Simulation summary

Calculations on N occupying the oxygen site in amorphous 2:1:3 In-Ga-Zn oxide (mean over sites, EF = Ec, versus ½N2 and ½O2) with HSE06 (relaxed in HSE06) (remark: a learned potential made the glass; not checked against measurements, and a related check on crystals missed) yield a formation energy (charge +1) of 5.28 eV, a formation energy (charge 0) of 4.71 eV and a formation energy (charge -1) of 4.03 eV. With r2SCAN, we obtain for Cl substituting for Si at the coincidence interface of tetragonal MoSi2(110) with Ti-terminated TiN(111) (substituting on the most compressed Si site, one solute atom per 0.71 nm², matched at 4:9 surface cells, rotated by 0.1°, TiN strained by 0.9% and 0.6%) (remark: not checked against measurements; an idealized interface, with no sites tried inside the TiN) a segregation energy from a substitutional site in bulk MoSi2 (negative if bound) of -1.43 eV. Calculations on an O atom (bonded to 1 In and 3 Zn; to 3 Zn without the defect; 2.53 Å from the defect) at interstitial H (charge -1; as H on metal; nearest metals Zn at 1.6 Å, Zn at 1.9 Å, Zn at 2.6 Å, Zn at 2.8 Å and Zn at 2.9 Å) in non-crystalline In–Ga–Zn oxide with [In]:[Ga]:[Zn] = 1:1:4 with HSE06 on r2SCAN geometries (remark: such values missed their lab check; a learned potential made the glass; usually not the lowest form at this charge; includes a lasting rearrangement of the glass) yield a quadrupole coupling C_Q of ¹⁷O of -3.12 MHz. Calculations on the gas-phase reaction BMe2(OH) → BMe(OH) + Me with ωB97M-V//PBE0-D3(BJ) (remark: not checked against measurements) yield a bond dissociation enthalpy at 298 K of 438.6 kJ/mol, a Gibbs energy of reaction at 298 K and 1 bar of 391 kJ/mol, a Gibbs energy of reaction at 500 K and 1 bar of 358 kJ/mol and a Gibbs energy of reaction at 700 K and 1 bar of 325 kJ/mol. Calculations on gaseous AsO⁻ (triplet, anion of: arsenic monoxide) with ωB97X-D3(BJ) yield a zero-point energy of 0.055 eV and a harmonic wavenumber of 883 cm-1. Calculations on the vanadium–technetium neutral-atom pair in isolation (screened-to-unscreened ratio of the internuclear potential, for the lowest state found) with scalar-relativistic r2SCAN (remark: not checked against measurements) yield a screening function (0.25 Å apart) of 0.178, a screening function (0.3 Å apart) of 0.142, a screening function (0.35 Å apart) of 0.110, a screening function (0.4 Å apart) of 0.0878, a screening function (0.45 Å apart) of 0.0710 and a screening function (0.5 Å apart) of 0.0579. With DD-PBE0 on HSE06 geometries, we obtain for a H–vacancy defect pair (H_i–V_B) in h-BN (at the measured lattice, charge -1, spin 1/2, about C2v symmetry, nucleus: N with 3 B at 1.43 to 1.47 Å, 2.45 Å from the atom with the most spin, mean of 2 alike) an isotropic ¹⁴N hyperfine coupling a of 7.13 MHz, an axial ¹⁴N hyperfine coupling b (A∥ = a + 2b) of 1.30 MHz, a quadrupole coupling eQVzz/h of ¹⁴N of 0.08 MHz and a net spin on the atom (in its Voronoi cell) of 0.020 electrons. Calculations on Zr2InC MAX phase (P63/mmc, #194) (structure optimized with r2SCAN) with HSE06 yield a ballistic conductance per area (across the (0001) plane) of 0.134 ×10¹⁵ S/m², a ballistic conductance per area (across the (10-10) plane) of 0.417 ×10¹⁵ S/m², a ballistic conductance per area (across the (11-20) plane) of 0.395 ×10¹⁵ S/m² and a ballistic conductance per area (across the (10-11) plane) of 0.412 ×10¹⁵ S/m². With HSE06-D3//r2SCAN+rVV10, we obtain for EtSH adsorbed on bare wurtzite ZnO(10-10) (coverage 0.75 per nm², intact) (remark: not checked against measurements; at best metastable, as a reacted form is lower in r2SCAN+rVV10) an adsorption energy (negative if bound) of -1.21 eV. With harmonic transition-state theory on r2SCAN+rVV10//rev-vdW-DF2, we obtain for the reaction Ir(CO)3* → Ir(CO)2* + CO* on Si-terminated IrSi(011) (axes b < a < c) (remark: the same calculation in rev-vdW-DF2 missed its lab check on barriers) a log10 of the forward rate constant in s⁻¹ (200 °C) of 6.1, a log10 of the forward rate constant in s⁻¹ (300 °C) of 7.3, a log10 of the forward rate constant in s⁻¹ (400 °C) of 8.2 and a log10 of the backward rate constant in s⁻¹ (300 °C, per site at unit coverages) of 3.3. With HSE06 ΔSCF on r2SCAN geometries, we obtain for Mg on Si's site next to S on O's site in α-quartz SiO2 (P3221) (charge +2, atom: O with 1 S at 1.60 Å and 1 Si at 1.72 Å, 1.5 Å from the defect) (remark: such values missed their lab check) a core-level O 1s binding-energy shift (relative to the perfect crystal) of 2.80 eV. Calculations on an O–H defect pair (O_i–H_i) in InGaZnO4 (P2/m, #10) (cation-ordered cell, M = 1 μB at charge +2, M = 0 μB at charge +1, metastable structure in charge state +1) with HSE06 + one-dimensional multiphonon theory (remark: the pair isn't bound at some charges; one vibration describes it poorly; other routes probably dominate; such values missed their lab check badly, and real capture can be far faster) yield a direct multiphonon capture cross-section at 300 K (electron capture at charge +2) of 1e-20 cm², a direct multiphonon capture cross-section at 150 K (electron capture at charge +2) of 7.1e-21 cm², a direct multiphonon capture cross-section at 450 K (electron capture at charge +2) of 2.3e-20 cm², a direct multiphonon capture coefficient at 300 K (electron capture at charge +2) of 2.3e-13 cm³/s and an activation energy of the capture cross-section near 300 K (electron capture at charge +2) of 0.04 eV. With HSE06, we obtain for Fe on Hf's site in monoclinic HfO2 (P21/c) (charge -2, spin 2, about C1 symmetry) a net spin on all the Fe atoms of 3.74 electrons, a net spin on all the Hf atoms of 0.02 electrons and a net spin on all the O atoms of 0.24 electrons. With r2SCAN+rVV10 on r2SCAN geometries, we obtain for the recoil ejection of H from the surface of initially clean Mo(110) with 4.8 H atoms added per nm² (H knocked outward at 0° to the surface normal, no atom higher, 3 H-Mo bonds to the substrate, 0.84 nm² supercell at 0 K) (remark: the same calculation in r2SCAN missed its lab check on differences between elements' cohesive energies) a frozen-atom removal energy (to take neutral H far away with every atom frozen) of 3.19 eV. With LAK + Boltzmann transport with a constant mean free path, we obtain for Zr5Sn3B (P63/mcm, #193) (structure optimized with r2SCAN) (remark: not checked against measurements) a transverse orbital magnetoresistance Δρ/ρ (averaged over three axes, with field times mean free path at 100 T nm) of 4.0 %, a transverse orbital magnetoresistance Δρ/ρ (averaged over three axes, with field times mean free path at 1000 T nm) of 67 %, a longitudinal orbital magnetoresistance Δρ/ρ (averaged over three axes, with field times mean free path at 100 T nm) of 1.7 % and a longitudinal orbital magnetoresistance Δρ/ρ (averaged over three axes, with field times mean free path at 1000 T nm) of 20 %. With ωB97X-D3(BJ), we obtain for the transition state of the gas-phase reaction Si(CH3)3(N(CH3)2) + B(OH)(OSiH3)2 → Si(CH3)3(OB(OSiH3)2) + HN(CH3)2 (singlet path; second reactant: a molecular model of boron's hydroxyl; surface modeled: silica) a Si-N distance (breaking bond) of 1.89 Å, a Si-N Mayer bond order (breaking bond) of 0.77, a H-O distance (breaking bond) of 1.55 Å, a H-O Mayer bond order (breaking bond) of 0.13, a Si-O distance (forming bond) of 2.46 Å and a Si-O Mayer bond order (forming bond) of 0.20. With harmonic transition-state theory on rev-vdW-DF2, we obtain for the surface reaction CH2CHCHO(ads) + O(ads) → CH2CHCO(ads) + OH(ads) on Rh(111) (remark: this method missed its lab check on barriers) a log10 of the forward rate constant in s⁻¹ (200 °C, per site at unit coverages) of -0.9, a log10 of the forward rate constant in s⁻¹ (300 °C, per site at unit coverages) of 1.7, a log10 of the forward rate constant in s⁻¹ (400 °C, per site at unit coverages) of 3.5 and a log10 of the backward rate constant in s⁻¹ (300 °C, per site at unit coverages) of 1.0. With optB88-vdW//r2SCAN+rVV10, we obtain for the reaction N-H* + Mo(NMe2)4 → N-Mo(NMe2)3* + HNMe2 (Mo(NMe2)4 = tetrakis(dimethylamido)molybdenum) on AlN(0001) with every outermost Al atom capped, 75% by NH2 and 25% by NH3 (1.00 nm² of surface per supercell) (remark: r2SCAN+rVV10 missed its lab check on barriers; a lower path may exist; crowded by its periodic images; its electronic state is in doubt; the polar slab has an unscreened field) an activation barrier (from the adsorbed state) of 1.53 eV and a transition-state energy (relative to the separated reactants) of 0.68 eV. With r2SCAN, we obtain for F on O's site in amorphous Ga2O3 (charge -1, as a fluoride ion, with two electrons trapped near it, with F bonded to Ga at 1.95 Å, Ga at 2.15 Å) (remark: a learned potential made the glass) a highest harmonic wavenumber of the defect's atoms, with the host held of 383 cm-1 and a Bader charge of that F of -0.82 e. With r2SCAN, we obtain for an O vacancy near the (1-100)-oriented 4H-SiC/SiO2 interface (3.2 Å into the amorphous SiO2 from interface 2, at a site bonded to 2 Si, Fermi level at the VBM of 4H-SiC, against O2 molecules) (remark: one site in one model; not checked against measurements) a formation energy (charge +1) of 7.19 eV and a formation energy (charge 0) of 6.35 eV. Calculations on the formation of [TaOCl(OH)3(H2O)]⁻ from [TaO(OH)4(H2O)]⁻, Cl⁻ and H⁺ in aqueous solution with release of H2O with ωB97M-V/SMD//B3LYP-D4 with 12 explicit outer waters plus a DLPNO-CCSD(T) correction found without them (remark: not checked against measurements, and ωB97M-V/SMD's mean absolute error on binding constants is 1.8 log units) yield a log10 of the equilibrium constant at 25 °C of 5.3. With PBE0-D3(BJ)/SMD//B3LYP-D4, we obtain for OH⁻-induced splitting of the Zr–N bond in the oxidized zirconium nitride surface model Zr(OH)3-NH2 under aqueous conditions (hydrolysis reaction, 3 additional explicit waters, etchant concentration 1 mol/L) (remark: this method missed its lab check; includes the metal's uptake of water; the metal may hold too few waters) a Gibbs energy of the reactant complex relative to the separated reactants (25 °C) of -104.3 kJ/mol, a Gibbs energy of the transition state relative to the separated reactants (Zr-N breaks, 25 °C) of -67.4 kJ/mol and a Gibbs energy of the product complex relative to the separated reactants (25 °C) of -92.3 kJ/mol. With LDA on r2SCAN+rVV10 geometries, we obtain for a short-circuited Mo(110)/Hf0.5Zr0.5O2(001)/Mo(110) capacitor with a polar Pca2_1 film (8 cation planes thick, ordered alloy, bcc Mo strained to fit the film, abrupt single-domain model, polarization counted from cubic fluorite, polarized from bottom to top, with one O vacancy between cation planes 3 and 4 from the bottom, on a site that is fourfold in the bulk, one per 79 Å², neutral cell) (remark: not checked against measurements) a vacancy formation energy (relative to O2 at 0 K, uncorrected) of 6.53 eV. With PBEsol on r2SCAN geometries, we obtain for 1/6[11-2](111) slip in Ge (Fd-3m, #227) (glide-set plane, p-type with a carrier density of 2×10²⁰ cm^-3) (remark: not checked against measurements) a unstable stacking fault energy (relaxed only along the normal) of 1459 mJ/m² and a fault energy after the whole slip (relaxed only along the normal) of 68.5 mJ/m².